Calculated properties

* Pd15Bi4Sb (space group P4/mmm): r2SCAN meta-GGA mean atoms-in-molecules (AIM) basin volume for Pd 16.5 Å3, mean atoms-in-molecules (AIM) basin volume for Bi 19.0 Å3, mean atoms-in-molecules (AIM) basin volume for Sb 17.3 Å3